DFT results

Compound & Space group & System & Functional & Remark & Result & measured \\
\hline
BaSrNF & R3m & - & r2SCAN & signs depend on the cell's orientation & piezoelectric constant d15 -1.0 pC/N; piezoelectric constant d22 4.0 pC/N; piezoelectric constant d31 -0.9 pC/N; piezoelectric constant d33 -6.7 pC/N & - \\
GaAlTe2 & P-6m2 & - & r²SCAN+rVV10 & - & highest phonon frequency ω_max 438 cm-1; average phonon frequency 160 cm-1; first-moment Debye temperature 307 K; largest phonon band gap 101 cm-1; ZPE 29.7 meV/atom; heat capacity per unit mass at constant volume and 298 K 0.265 J g⁻¹ K⁻¹ & - \\
Zn2Si2AsP3 & C2 & - & HSE06 + spin-orbit coupling & - & thermopower S (undoped, T = 900 K) -132 μV/K & - \\
BiInS & C2/m & - & HSE06 + spin-orbit coupling & - & zero-doping Seebeck coefficient at 300 K in the third most conductive principal direction -573 μV/K; zero-doping Seebeck coefficient at 600 K in the third most conductive principal direction -286 μV/K; zero-doping Seebeck coefficient at 900 K in the third most conductive principal direction -207 μV/K & - \\
Pb3ZrTi2O9 & Cm & - & r2SCAN & signs depend on the cell's orientation & ionic contribution to the Pockels coefficient r13 -26.9 pm/V; ionic contribution to the Pockels coefficient r62 -21.7 pm/V; ionic contribution to the Pockels coefficient r33 18.7 pm/V; ionic contribution to the Pockels coefficient r53 -17.2 pm/V; ionic contribution to the Pockels coefficient r11 -16.1 pm/V; ionic contribution to the Pockels coefficient r42 12.0 pm/V & - \\
BaAg2GeTe3S & P1 & - & HSE06 + spin-orbit coupling & - & zero-doping Seebeck coefficient at 300 K in the third most conductive principal direction -439 μV/K; zero-doping Seebeck coefficient at 600 K in the third most conductive principal direction -229 μV/K; zero-doping Seebeck coefficient at 900 K in the third most conductive principal direction -154 μV/K & - \\
Sr3SeS2 & Immm & holes & HSE06 + spin-orbit coupling & - & absolute Seebeck coefficient S(T = 600 K) at doping level N = 1e+18 cm⁻³ 612 μV/K; absolute Seebeck coefficient S(T = 600 K) at doping level N = 1e+19 cm⁻³ 415 μV/K; absolute Seebeck coefficient S(T = 600 K) at doping level N = 1e+20 cm⁻³ 230 μV/K; absolute Seebeck coefficient S(T = 600 K) at doping level N = 1e+21 cm⁻³ 99 μV/K & - \\
CoSb2O4 & P4_2/m & - & r²SCAN+U & - & percent expansion of the a axis for 1% volume expansion 0.39; Δc/c (%) per 1% ΔV/V 0.21 & - \\
Sc2IrO6 & P4_2/mnm & - & r2SCAN & - & cohesion energy calculated with SO coupling 5.92 eV/atom & - \\
RbMg4Sb3 & P4/mmm & at 300 K & r²SCAN+rVV10 & - & κL,a 2.5 W/(m K); κ_lat (b axis) 2.5 W/(m K); c-axis lattice thermal conductivity 0.61 W/(m K) & - \\
erbium chloride & C2/m & free holes & r²SCAN + spin-orbit coupling & - & absolute Seebeck coefficient S(T = 900 K) at doping level N = 1e+18 cm⁻³ 780 μV/K; absolute Seebeck coefficient S(T = 900 K) at doping level N = 1e+19 cm⁻³ 581 μV/K; absolute Seebeck coefficient S(T = 900 K) at doping level N = 1e+20 cm⁻³ 384 μV/K; absolute Seebeck coefficient S(T = 900 K) at doping level N = 1e+21 cm⁻³ 196 μV/K & - \\
Mg2V3O8 & C2/m & - & r²SCAN+U & without LO-TO splitting & highest phonon wavenumber at q = 0 (without LO–TO splitting) 711 cm-1 & - \\
K3I2Br & P-3m1 & - & r²SCAN+rVV10 & - & vibrational Helmholtz energy A_vib at 50 K 14 meV/atom; vibrational Helmholtz energy A_vib at 100 K 4 meV/atom; vibrational Helmholtz energy A_vib at 200 K -30 meV/atom; vibrational Helmholtz energy A_vib at 298 K -76 meV/atom; vibrational Helmholtz energy A_vib at 600 K -262 meV/atom; vibrational Helmholtz energy A_vib at 1000 K -569 meV/atom & - \\
NaCl-type tin arsenide & - & - & r2SCAN & - & ρ(300 K) 9.4 μΩ-cm & resistivity 50 μΩ cm (298 K) \\
Dy2VO5 & P2_1/c & - & r²SCAN+U & without LO-TO splitting & highest phonon wavenumber at q = 0 (without LO–TO splitting) 821 cm-1 & - \\
AgPS & Pnma & conduction electrons & HSE06 + spin-orbit coupling & - & (S²σ/τ)_max at T = 300 K 22 ×10¹⁰ W/(m K² s); (S²σ/τ)_max at T = 600 K 48 ×10¹⁰ W/(m K² s); (S²σ/τ)_max at T = 900 K 70 ×10¹⁰ W/(m K² s) & - \\
gamma2-Mn5Al8 & R3m & - & r2SCAN & - & highest phonon frequency ω_max 421 cm-1; average phonon frequency 235 cm-1; first-moment Debye temperature 452 K; largest phonon band gap 0 cm-1; ZPE 43.8 meV/atom; heat capacity per unit mass at constant volume and 298 K 0.588 J g⁻¹ K⁻¹ & - \\
Mn(H2SO4)2(HSO4)2 & P2_1/c & - & r²SCAN+U+rVV10 & without LO-TO splitting & highest phonon wavenumber at q = 0 (without LO–TO splitting) 3164 cm-1 & - \\
orthorhombic magnesium silicon nitride & Pna2_1 & - & r2SCAN & - & mean on-site force constant Φii of Mg 182 N/m; mean on-site force constant Φii of Si 556 N/m; mean on-site force constant Φii of N 371 N/m & - \\
As2Te3O11 & P-1 & - & r²SCAN+rVV10 & - & vibrational Helmholtz energy A_vib at 50 K 70 meV/atom; vibrational Helmholtz energy A_vib at 100 K 68 meV/atom; vibrational Helmholtz energy A_vib at 200 K 57 meV/atom; vibrational Helmholtz energy A_vib at 298 K 39 meV/atom; vibrational Helmholtz energy A_vib at 600 K -50 meV/atom; vibrational Helmholtz energy A_vib at 1000 K -223 meV/atom & - \\
K2LiVO4 & C2/m & - & r2SCAN & - & nearest-neighbour V–O distance 1.71 Å; nearest-neighbour Li–O distance 1.94 Å; nearest-neighbour K–O distance 2.63 Å & - \\
CaZn2As2 & P-3m1 & - & r²SCAN + spin-orbit coupling & The undoped crystal's own electrons and holes change the coefficient by 10 μV/K or more up to 10¹⁸ per cm³ at 900 K, and the second set's often at heavier doping and lower temperature too. Those values hang on the gap, and on giving electrons and holes the same relaxation time. r2SCAN usually makes a gap too narrow. HSE06 gives these bands a gap of 1.18 eV & thermopower S (undoped, T = 600 K) -267 μV/K; thermopower S (undoped, T = 900 K) -201 μV/K & - \\
SrLaGa3O7 & Cmm2 & - & r2SCAN & - & maximum polar-mode LO frequency ωLO 821 cm-1 & - \\
rock-salt europium telluride & - & - & r²SCAN+rVV10 & - & root-mean-square displacement of Eu along one axis at 298 K 0.105 Å; root-mean-square displacement of Te along one axis at 298 K 0.101 Å & - \\